Computed values

DFT-r2SCAN predicts that cubic CN7Ti8 [Fm-3m, no. 225] has a highest phonon energy of 84 meV. r2SCAN+U and HSE06 gives orthorhombic Ge4MnO12Y2 [Cmme, no. 67] an electronic permittivity of 3.29, an ionic permittivity of 8.82, a refractive index of 1.81, a birefringence of 0.012, a reflectance below the gap of 0.084 and an electronic polarisability of 25.4 Å³ per formula unit. DFT-r2SCAN predicts that Ti2Ni2GaSb [I-42d] (remark: signs depend on the cell's orientation) has a piezoelectric strain coefficient (d14) of 4.7 pC/N and a piezoelectric strain coefficient (d36) of 5.3 pC/N. r2SCAN+U+rVV10 predicts that NH4Fe(HCO2)Cl2 [C2/c] (remark: has imaginary modes) has a highest phonon frequency of 3413 cm-1 and a highest longitudinal phonon frequency at gamma of 3413 cm-1.